First-principles data

Within r2SCAN+rVV10, the polar Pca2₁ phase of Hf₀.₅Zr₀.₅O₂ with 6.25 cat.% Ba and 6.25 cat.% W (stress-free cell, one SQS of composition Hf₁₄Zr₁₄Ba₂W₂O₆₄, uniform +P to -P reversal, polar ↔ spacer layers) is found to have a mean anion–cation relative displacement of 0.536 angstrom and an average dynamical charge per anion along the switching path of -1.97 e.

The N-Si pair (NAs–SiAs) in zinc-blende gallium arsenide (charge -1, Cs symmetry, local vibrational mode: the highest of 6) was studied in RPBE at r2SCAN's lattice, where its harmonic wavenumber for a supercell of 64 lattice sites with single-k-point sampling equals 463 cm^-1.

The removal of one surface atom as H2O(g) on monoclinic HfO₂(001) surface, aminated to give 3.8 bridging NH₂ and 3.8 bridging OH per nm², onto which 3.8 HF per nm² have been adsorbed (cell area 1.05 nm²) was studied in rev-vdW-DF2//r2SCAN+rVV10 (remark: not checked against measurements; a rebuilt layer, which a real surface needn't reach; an upper bound; the starting surface has a lower form), where its minimum removal energy over the sites sampled, any ligands coming from the surface equals 1.87 eV.

Within harmonic transition-state theory on rev-vdW-DF2, the reaction CCHCHCHCC* + O* → CCCHCHCC* + OH* on the Rh(100) surface (remark: this method missed its lab check on barriers) is found to have a log10 of the forward rate coefficient in s⁻¹ per surface site at 200 °C, for unit coverages of the reactants of -1.8, a log10 of the forward rate coefficient in s⁻¹ per surface site at 300 °C, for unit coverages of the reactants of 0.8, a log10 of the forward rate coefficient in s⁻¹ per surface site at 400 °C, for unit coverages of the reactants of 2.6 and a log10 of the reverse rate coefficient in s⁻¹ per surface site at 300 °C, for unit coverages of the reacting species of -0.4.

Within r2SCAN+rVV10, the reaction O-H* + GaMe2Cl → O-GaMeCl* + CH4 (first ligand exchange) on hydroxylated β-Ga2O3(010), with 5.8 terminal OH and 5.8 bridging OH per nm² (1.37 nm² cell) is found to have a formed Ga-O bond length in the final state (FS) of 1.91 angstrom.

Within r2SCAN meta-GGA, N at a vacancy of Ir near Ir on Al's site in IrAl in Pm-3m is found to have an off-site displacement of N relative to the nearest Ir site of the defect-free lattice of 1.23 angstrom.

Within PBE0-D3(BJ)//ωB97X-D3(BJ), the gas-phase abstraction WH2Cp2 + Br → WHCp2 + HBr (remark: the same calculation in ωB97M-V missed its lab check on activation energies; the saddle lies below the separated products; strong spin-orbit coupling is left out) is found to have an activation enthalpy at 298 K relative to the separated reactants on the doublet surface of -103.2 kJ mol⁻¹.

the WOCl₄···GeH₂ reactant complex on the gas-phase insertion pathway to WO(GeH₂Cl)Cl₃ (spin-zero state) was studied in ωB97X-D3(BJ), where its entropy difference ΔS vs. free reactants (298 K, 1 bar) equals -150.8 J/(mol K), its r(W–H) for the extra bond linking the two reactants equals 1.82 angstrom, its Mayer bond order (MBO) of the additional W–H bond linking the reactants equals 0.53 and its net charge of the first reactant fragment from Hirshfeld population analysis equals -0.04 e.

Si–O bond cleavage in Si(OSiH₃)F₂-OSiH₃ (a cluster model of SiO₂) by OH⁻ in aqueous solution (associative pathway, 4 additional explicit waters, etchant concentration 1 mol/L) was studied in ωB97M-V/C-PCM//B3LYP-D4 (remark: this method missed its lab check; the change with temperature is unreliable), where its per-bond log10 TST rate (rate in s⁻¹) for 1 M etchant at T = 80 °C equals 3.1.

Within HSE06 hybrid DFT, an O vacancy with added 2 F near the interface of SiO2 on the polar faces of 4H-SiC (0.7 Å into the amorphous SiO₂ from interface 2, the C face (000-1) of 4H-SiC against SiO₂) (remark: one site in one model; the defect moves or rebonds away from this site; its depth differs with its charge; not checked against measurements) is found to have a total energy gain from adding 2 free F atoms, charge state -2 throughout of 10.50 eV.

An In atom (bonded to 6 O; 3.63 Å from the defect) at interstitial H (charge -1; as H on metal; nearest metals In at 1.9 Å, In at 1.9 Å, Ga at 2.6 Å, In at 3.2 Å and Ga at 3.3 Å) in amorphous In-Ga oxide (In:Ga = 2:1) was studied in LAK on r2SCAN geometries (remark: such values missed their lab check, which had only other elements; a learned potential made the glass; usually not the lowest form at this charge; includes a lasting rearrangement of the glass), where its C_Q (e²qQ/h) of ¹¹⁵In equals 90 MHz.

Within optB88-vdW//rev-vdW-DF2, HCOOH* dissociation to CHOH* and O* on Ir(111) with 1.9 preadsorbed methylcyclopentadienyl groups per nm² (A = 1.61 nm²) (remark: the same calculation in rev-vdW-DF2 missed its lab check on clean surfaces' barriers; any barrier to entering the layer is left out) is found to have a transition-state energy referenced to the vapor-phase reactant of 0.06 eV.

Within DFT (PBEsol), AlN in the NaCl (B1) structure containing 8.33% strontium and 8.33% silicon on the metal sites (fully relaxed Al₄₀Sr₄Si₄N₄₈ supercell, one special quasi-random structure) (remark: not checked against measurements) is found to have an a of 4.174 angstrom.

Si-site-doped SiGe (F-43m) with 7.3×10²⁰ Be atoms per cm³ (3.12% of that sublattice) (ordered alloy, periodically repeated neutral dopants, lattice constants fixed at the undoped r2SCAN values, no SOC) was studied in LAK on r2SCAN geometries (remark: the same calculation in HSE06 missed its lab check), where its optical effective mass m*_opt (undoped host, rigid bands, same hole concentration) equals 0.363 m0 and its bare plasma energy for the same number of holes in the rigid bands of the undoped host equals 2.36 eV.

Within r2SCAN meta-GGA, Fe on Si's site in Mo3Si in Pm-3n (rich limits set by the pure elements or spontaneous vacancies, ignoring other compounds) (remark: not checked against measurements) is found to have a heat of solution of bulk iron at the Mo-rich limit of 0.34 eV and a heat of solution of bulk iron at the Si-rich limit of 1.66 eV.

gaseous ReF2 (name: rhenium difluoride) was studied in binary-encounter-Bethe (BEB) theory on G0W0 levels//ωB97X-D3(BJ) (remark: not checked against measurements), where its total cross section for ionization by electron impact at 70 eV equals 7.80 Å², its total cross section for ionization by electron impact at 100 eV equals 7.96 Å², its total cross section for ionization by electron impact at 200 eV equals 6.88 Å², its total cross section for ionization by electron impact at 500 eV equals 4.36 Å² and its total cross section for ionization by electron impact at 1000 eV equals 2.73 Å².

Within DD-RSH-CAM, Na on Ga's site in Ga3AlP4 in P-43m (an ordered alloy) (remark: a charge may not be stable; a further charge may be stable) is found to have a most positive stable charge state of 4 e.

the HCl-mediated splitting of the Al–O bond in the Al(OH)₂(H₂O)-OSi(OH)₃ cluster model of aluminum silicate in aqueous media (explicit solvation by 3 extra waters, 1 molar etchant in preassociated form, bond from metal to entering group formed first) was studied in DLPNO-CCSD(T)/CBS//B3LYP-D4 plus ωB97M-V/SMD solvation (remark: this method missed its lab check; the metal has fewer neighbors than in many solids, so may react far more easily than its film; the metal may hold too few waters; ωB97M-V's barriers on metals are below measured ones; forms with a further bridge, which can be much lower, were left out), where its activation free energy at 25 °C (largest rise from the reactants or any earlier minimum) equals 61.6 kJ mol⁻¹ and its log10 of the Eyring rate constant per bond (s⁻¹) at 25 °C and 1 M preassociated etchant equals 2.0.

Within HSE06 hybrid DFT, Sn on Ga's site next to interstitial F in wurtzite GaN in P63mc (charge +1, spin 1/2, about C1 symmetry, nucleus: N with 3 Ga at 1.89 to 1.95 Å and 1 F at 2.16 Å, with the most spin) is found to have a ¹⁴N isotropic hyperfine coupling constant of 32.2 MHz, a ¹⁴N dipolar HFCC A_dip (A∥ = A_iso + 2A_dip) of 39.1 MHz, a C_Q(¹⁴N) of 4.08 MHz, an EFG asymmetry parameter η of 0.06, a Voronoi atomic spin population ρ of 0.811 electrons and a s-orbital spin population in the atom's PAW sphere of 0.022 electrons.

Within PBEsol (partly with r2SCAN force constants) + T-matrix and Boltzmann transport, Ba on the In site (BaIn) in indium gallium zinc oxide (ZnInGaO₄) in R3m (ordered approximant, 1e20 defects/cc, each with charge -1, excl. free-carrier scattering, directional avg.) (remark: the same calculation in r2SCAN missed its lab check on dopants that give free carriers; the defect's scattering is probably a little low; the real, disordered material conducts heat much less well; probably a little high, from the phonon mesh) is found to have a drop in κ_lat at room temperature of 20 % and a thermal resistivity increment ΔW (300 K) of 11 m K/kW.

Within B3LYP-D4/C-PCM, the first transition state in the aqueous cleavage of the Si-O bond of Si(CF3)(OH)2-OSiH3 (a cluster model of a low-k film or a silane's monolayer) by acid hydrolysis with H3O⁺ (3 further explicit waters, etchant at 1 mol/L, associative path; at this point: Si-O forms) is found to have an interatomic distance r(Si-O) for the bond to the departing group of 1.612 angstrom, a modulus of the imaginary frequency ω_i of 128 cm^-1, an incipient Si–O bond length of 2.305 angstrom and an entering group–reaction centre–leaving group angle of 83 deg.

Within rev-vdW-DF2, F penetration into γ-TiAl through its Al-terminated (110) surface (indices of the four-atom cell, the most weakly bound atom of an adsorbed layer of 10.2 F atoms/nm² (7 per cell), with the others left on the surface, from its most stable site on the surface to that up to 2.15 Å deep) (remark: not checked against measurements; a lower route may have been missed) is found to have an overall classical barrier height (ZPE excluded) of 2.41 eV.

The band of the symmetric Ru-O stretch of O bonded to two Ru (one mode per cell) at the reacting site after the step RuO4 → RuO3* + O* on adsorbate-free Ru(0001) (simulation cell of 1.0 nm²) was studied in r2SCAN+rVV10 (remark: such values missed their lab check in r2SCAN+rVV10; the product may have lower forms), where its wave number (harmonic) equals 620 cm^-1.

Within HSE06 hybrid DFT, an O vacancy in the near-interface region of amorphous Al₂O₃ on (001)-oriented bixbyite In₂O₃ (1.1 Å from interface 2 in a-Al₂O₃, coordinated by 3 Al and 1 In) (remark: one site in one model; one charge is only metastable; a charge may be bound only by the small cell; this method missed its lab check) is found to have a vertical level above valence band of bixbyite In2O3 (charge 0 to +1) of 2.26 eV, a lattice relaxation energy following the vertical 0 → +1 transition of 1.04 eV and a mass-weighted displacement ΔQ between charge states +1 and 0 of 5.2 amu^½ Å.